FeNiSb (P-62m) was studied in DFT-PBEsol, where its density ρ equals 7.88 g/cm3, its energy above the lowest-energy combination of other phases equals 202 meV/atom and its electronic DOS g(EF) equals 0.69 per eV per atom.